Compound & Space group & Case & Method & Remark & Result \\
\hline
Ni2Si (nickel silicide) & No. 62 & Cu(Ni), most favorable crystallographically distinct site & r2SCAN & - & Bader charge of Cu 0.03 e; magnetic moment of Cu 0 μB; relaxation volume 1.7 Å³; shortest Cu-Si distance 2.39 Å; shortest Cu-Ni distance 2.51 Å \\
Pca2₁ Hf0.5Zr0.5O2 with 3.12% Sr on cation sites, compensated by vacancies on 1.56% of O sites & - & (111) thin film, -1% epitaxial strain, one Zr16Hf15SrO63 SQS supercell, lowest unconstrained path found for ferroelectric switching of 32 f.u. & r2SCAN & not checked against measurements & switching barrier 39.6 meV per formula unit \\
Mg_Si defect 4.5 Å beneath the Mo/Si-terminated tetragonal MoSi2(110) surface & - & - & rev-vdW-DF2 & this method missed its lab check on pure metals & substitution energy (Mg taken from solid Mg, Si returned to solid Si) 1.45 eV \\
C_O with added F near the a-HfO2/a-InGaZnO4 interface & - & 6.1 Å from interface 1 on the amorphous InGaZnO4 side & TASK & one site in one model; a metastable level in HSE06; includes a wider rearrangement of the stack; the same calculation in HSE06 missed its lab check & transition level above valence band of amorphous InGaZnO4 (+4/+3) 0.22 eV \\
MgO & Fm-3m & Mn on Mg's site, charge +1, spin 2, about D4h symmetry, nucleus: O with 1 Mn at 1.98 Å and 5 Mg at 2.12 to 2.26 Å, 1.98 Å from the atom with the most spin, mean of 4 alike & PBEsol on HSE06 geometries & - & isotropic ¹⁷O hyperfine coupling a -1.93 MHz; axial ¹⁷O hyperfine coupling b (A∥ = a + 2b) 1.40 MHz; quadrupole coupling eQVzz/h of ¹⁷O -2.87 MHz; net spin on the atom (in its Voronoi cell) 0.037 electrons \\
InSb (F-43m) with Sc on 3.12% of the In sites (4.5×10²⁰ cm⁻³) & - & periodic array of neutral dopants, at the undoped r2SCAN+rVV10 lattice, no spin-orbit coupling & LAK on r2SCAN geometries & not checked against measurements & number of free carriers per dopant in the host's bands 0.00 \\
α-quartz SiO2 & - & N(O)–S(O) pair, charge 0, spin 1/2, about C1 symmetry, nucleus: Si with 3 O at 1.60 to 1.61 Å and 1 S at 2.09 Å, 4.33 Å from the atom with the most spin & r2SCAN on HSE06 geometries & - & net spin on the atom (in its Voronoi cell) 0.012 electrons \\
reaction Zr(C2H5)Cp2Cl* → Zr(C2H4)Cp2Cl* + H* on Al-terminated D023-ZrAl3(110) & - & - & harmonic transition-state theory on RPBE//rev-vdW-DF2 & - & log10 of the forward rate constant in s⁻¹ (200 °C) 1.1; log10 of the forward rate constant in s⁻¹ (300 °C) 3.0; log10 of the forward rate constant in s⁻¹ (400 °C) 4.4; log10 of the backward rate constant in s⁻¹ (300 °C, per site at unit coverages) 5.1 \\